DFT results

W on Zn's site with added H near the interface of amorphous HfO2 on amorphous InGaZn4O7, 0.3 Å into the amorphous HfO2 from interface 1 / r2SCAN (remark: one site in one model; includes a wider rearrangement of the stack; the passivant doesn't stay bonded at the defect; not checked against measurements) / binding energy relative to interstitial H 5.8 Å into amorphous InGaZn4O7, bound positive, Fermi level at the amorphous InGaZn4O7 valence band edge 0.04 eV / H dissociation energy to interstitial H 5.8 Å into a-InGaZn4O7, EF at mid-gap of a-InGaZn4O7 0.04 eV / Eb(H) referenced to H interstitial 5.8 Å inside a-InGaZn4O7, bound > 0, EF = EC of a-InGaZn4O7 0.04 eV